Q: What does r2SCAN+rVV10 give for Re_2 on clean MgO(100) (most stable flat-lying geometry)?
A: The shortest Re-Re distance within the cluster is 2.14 Å, the shortest distance to a surface O atom is 2.12 Å, the net Bader charge on the cluster is -0.29 e, the net Hirshfeld spin moment on the cluster is 0.0 μB and the adhesion energy against the free cluster frozen in this shape (positive if bound) is 2.62 eV.